Computed values

ZrTiTa₂Si₈ in #5, Nb-on-Ta substitution, 1 in every 6 substituted
functional: WC
remark: doubtful: it includes the strain energy of another functional's geometry
substitution energy: -0.39 eV

Fe₅Sn in #164
functional: PBEsol
net moment: 1.86 μB/atom

WZ AlAs, neutral native Al interstitial, 48-site supercell
functional: r2SCAN
largest shift of a host atom: 0.106 Å

MgCrF₆ in #149, neutral native Cr interstitial, 24-site supercell
functional: r2SCAN
net spin moment of the cell: 12 μB
largest spin moment on one atom: 2.573 μB

MnPt₂Zn₈ in #71, (0 1 0) facet, slab thickness = 7.0 Å
functional: optB88-vdW
remark: not the ground state
work function: 4.14 eV

SrRh2Zn, (11-20) film, about 11 Å thick (on the ordered crystal's own axes), with Ru for the outermost Rh
functional: LDA
work function: 3.48 eV

SrPd₂InSn, thin film exposing the (100) face, slab thickness of about 9 Å, indexed in the ordered cell, Sn atoms nearest the surface replaced with Pb
functional: r2SCAN
density of states within about 0.2 eV of the Fermi level: 0.564 states/eV per atom

MgAuP in P3m1, neutral Mg-on-Au antisite (3-fold site), 24-atom cell, from the pure elements
functional: LDA
remark: doubtful: it includes the strain energy of another functional's geometry
defect formation energy: -0.72 eV

V₃Ni₂ in #139, (1 0 1) facet, slab thickness = 9.9 Å
functional: vdW-DF
remark: doubtful: it includes the strain energy of another functional's geometry
surface energy: 2.72 J/m2

In4Ga2P5As in Cm, Se substituting for P (site 2 of 5), 1 in 15
functional: PBEsol
calculated widest gap near the Fermi level: 0.547 eV
calculated gap between filled and empty levels: 0.000 eV

Ag₅Cu₃ in #99, Zn-on-Cu substitution (site 1 of 3), 1 in every 12 substituted
functional: r2SCAN
density of states within about 0.4 eV of the Fermi level: 0.279 states/eV per atom

δ-Pd₂Al₃, Ag-on-Pd substitution, 1 in every 18 substituted
functional: rVV10
density of states within about 0.4 eV of the Fermi level: 0.237 states/eV per atom

TaNbO₅ in #11, (0 1 0) facet, slab thickness = 5.7 Å
functional: r2SCAN
mean distance to the nearest neighbour: 1.869 Å
distance between the film's outermost nuclei: 5.149 Å
shortest distance between two atoms: 1.801 Å

SrSnO3 in Cmcm
functional: SevenNet-l3i5 (machine-learned potential)
energy of formation: -2.17 eV/atom

RuIn2 in P4/mmm
functional: r²SCAN+SOC
density of states within about 0.4 eV of the Fermi level: 0.447 states/eV per atom

Zr₂MnRh, thin film exposing the (110) face, thickness ≈ 11 Å, Ni substituted for the outermost Mn
functional: r2SCAN
work function: 3.91 eV

La₃MnGaSe₇ in #173, neutral vacant Se site (site 2 of 3), 24-atom cell, chemical potentials of the pure elements
functional: HSE06
remark: not the ground state; doubtful: it includes the strain energy of another functional's geometry
defect formation energy: 2.44 eV

IrRhZn₄Si₂ in #187, (112̄0) facet, slab thickness = 6.0 Å
functional: r²SCAN+SOC
remark: doubtful: it includes the strain energy of another functional's geometry
surface energy: 1.58 J/m2

CoPt, thin film exposing the (101̄0) face, thickness ≈ 9 Å, Ni substituted for the outermost Pt
functional: r2SCAN
net moment: 1.25 μB/atom

BaCaAl₄Se₄Te₄ in #21
functional: r2SCAN
mean electron mass: 0.45 m_e

HgTeSe₂, Sb-on-Se substitution in a sheet, 1 in every 24 substituted
functional: LDA
remark: doubtful
work function: 5.49 eV

Pt₃Ni₇ in #25, (1 1 0) facet, slab thickness = 8.4 Å
functional: r2SCAN
density of states within about 0.2 eV of the Fermi level: 0.960 states/eV per atom
spin polarisation near the Fermi level: -64.79 %
largest spin moment on one atom: 1.105 μB

ScTiAg₄ in #123, Pd-on-Ag substitution (next to 5 Ag, 4 Sc and 1 Ti), 1 in every 16 substituted
functional: PBEsol
substitution energy: -0.99 eV

Ti₅Nb₂Au in #139, W-on-Ti substitution (next to 8 Ti), 1 in every 20 substituted
functional: BEEF-vdW
density of states within about 0.4 eV of the Fermi level: 1.496 states/eV per atom